Computed values

Task: estimate the DFT-r2SCAN result for orthorhombic ordered MgMo0.75W0.25N2 (Imm2, orthorhombic) (-3% biaxial strain in the (001) plane, other dimensions held).
Answer: electron effective mass 0.58 m_e

Task: estimate the TASK result for orthorhombic Na3AsS4 (sodium thioarsenate) (Pmn21, orthorhombic) (remark: doubtful).
Answer: electron effective mass 2.65 m_e

Task: estimate the rev-vdW-DF2 result for monoclinic SrIn2O4 (strontium indate) (C2/m, monoclinic) (on the lattice of SrBi2O4).
Answer: electron effective mass 0.25 m_e

Q: What does TASK give for CaF2 (Fm-3m) (-1% uniaxial strain along [111])?
A: The electron effective mass is 2.21 m_e.

Task: estimate the DFT-PBEsol result for orthorhombic ordered Sr0.5Ca0.5Sc2O4 (Amm2, orthorhombic) (on the lattice of SrCaY4O8).
Answer: electron effective mass 0.99 m_e

Q: What does HSEsol give for CTe2 (Pbcn) (-0.8% biaxial strain in the (001) plane) (remark: doubtful)?
A: The electron effective mass is 0.70 m_e.

Q: What does rev-vdW-DF2 give for Sc2CdGeO5 (P3m1)?
A: The electron effective mass is 0.56 m_e.

Q: What does DFT-PBEsol give for LiHfIrSi (F-43m)?
A: The electron effective mass is 0.48 m_e.

Q: What does DFT-PBEsol give for tetragonal CdSiN2 (I-42d, tetragonal) (+2.4% biaxial strain in the (001) plane, other dimensions held)?
A: The electron effective mass is 0.28 m_e.

Task: estimate the PBEsol+D3 result for orthorhombic Cu2HgSiS2Se2 (Fmm2, orthorhombic).
Answer: electron effective mass 0.12 m_e

Task: estimate the r2SCAN+D3(BJ) result for MgHg5S6 (R32).
Answer: electron effective mass 0.07 m_e

Q: What does DFT-PBEsol give for CdAl2O4 (Imma)?
A: The electron effective mass is 0.29 m_e.

Q: What does DFT-PBEsol give for K2NaZrOF5 (I4mm)?
A: The electron effective mass is 0.57 m_e.

Q: What does GLLB-SC give for monoclinic ordered ZnSe0.25Te0.5S0.25 (Cm, monoclinic) (+1.6% uniaxial strain along [001])?
A: The electron effective mass is 0.13 m_e.

Task: estimate the GAM result for monoclinic ScAlO3 (scandium aluminate) (P21/m, monoclinic).
Answer: electron effective mass 3.53 m_e

Task: estimate the rVV10 result for triclinic C6H8S4 (P1, triclinic) (at 4 GPa) (remark: doubtful).
Answer: electron effective mass 3.07 m_e

Task: estimate the GLLB-SC result for K2PdHg2Cl8 (C2/m) (remark: doubtful).
Answer: electron effective mass 2.35 m_e

Q: What does DFT-r2SCAN give for orthorhombic InGa4AlP6 (Pmm2, orthorhombic) (+3% uniaxial strain along [001], other dimensions held) (remark: doubtful)?
A: The electron effective mass is 0.36 m_e.

Task: estimate the DFT-r2SCAN result for rhombohedral Cd2Mg5S7 (R3m, rhombohedral).
Answer: electron effective mass 0.26 m_e

Task: estimate the vdW-DF-C09 result for orthorhombic PbS (lead(II) sulfide) (Cmcm, orthorhombic).
Answer: electron effective mass 0.23 m_e
When PbS (halite, Fm-3m) is measured, the electron mass is 0.16 m_e.

Q: What does DFT-PBEsol give for rhombohedral AgLuTe2 (R-3m, rhombohedral)?
A: The electron effective mass is 0.24 m_e.

Task: estimate the DFT-r2SCAN result for orthorhombic Y2HfO5 (Cmcm, orthorhombic) (+1.2% biaxial strain in the (001) plane).
Answer: electron effective mass 0.54 m_e

Q: What does rev-vdW-DF2 give for triclinic ordered SrPb2O2Br0.5Cl1.5 (P1, triclinic) (-1% biaxial strain in the (001) plane)?
A: The electron effective mass is 0.55 m_e.

Q: What does DFT-PBEsol give for tetragonal NaCu2InTiSe4 (P-42m, tetragonal) (on the lattice of Cu2AgInTiSe4)?
A: The electron effective mass is 0.62 m_e.

Task: estimate the PBEsol+SOC result for rhombohedral TlBiF6 (R-3, rhombohedral).
Answer: electron effective mass 1.54 m_e

Q: What does DFT-HSE06 give for Mg2YTaO6 (R3)?
A: The electron effective mass is 1.71 m_e.

Task: estimate the rev-vdW-DF2+U result for monoclinic Hg3Bi2S2Cl8 (C2/m, monoclinic).
Answer: electron effective mass 1.54 m_e

Task: estimate the DFT-PBEsol result for trigonal InAl5AsSb5 (P3m1, trigonal).
Answer: electron effective mass 0.07 m_e

Q: What does DFT-HSE06 give for triclinic MnC18N5H16O4 (P-1, triclinic)?
A: The electron effective mass is 2.42 m_e.

Task: estimate the DFT (LDA) result for triclinic C20H17N3O3 (P1, triclinic) (at 0.5 GPa) (remark: doubtful).
Answer: electron effective mass 4.19 m_e

Q: What does DFT-r2SCAN give for tetragonal Ba4Zr3O10 (I4/mmm, tetragonal) (at 8 GPa)?
A: The electron effective mass is 0.52 m_e.

Q: What does r2SCAN+rVV10 give for hexagonal InB2N3 (P63/m, hexagonal) (at 2 GPa)?
A: The electron effective mass is 0.29 m_e.